| Crystal | Case | Functional | Remark | Result |
|---|---|---|---|---|
| clean (0001) surface of ruthenium | surface Ru atom (bonded to 9 Ru, and to C of the adsorbate; 0.1 Å above the adsorbate-free surface's top heavy atom; one of 2 alike) beside the adsorbed product of the step ZnEt* → Zn* + Et* (earlier: ZnEt2 dissociates at its bond to Et), adsorption density 0.99 nm⁻² | RPBE ΔSCF on r2SCAN+rVV10 geometries | its lab check passed, but had no case like this; the product may have lower forms | ruthenium 3d5/2 electron binding energy below the Fermi level after calibration against a single experimental peak 279.78 eV; Ru 3d5/2 core-level shift with respect to the substrate line -0.21 eV |
| RuAl(110) (clean surface) | surface Ru atom (bonded to 6 Al and 4 Ru, and to Br of the adsorbate; 0.1 Å above the adsorbate-free surface's top heavy atom; one of 2 alike) beside intact adsorbed SiBr4, adsorption density 1.00 nm⁻² | RPBE ΔSCF on r2SCAN+rVV10 geometries | its lab check passed, but had no case like this; its calibration, in a metal, may not carry over; at best metastable, as a reacted form is lower | ruthenium 3d5/2 electron binding energy below the Fermi level after calibration against a single experimental peak 278.72 eV |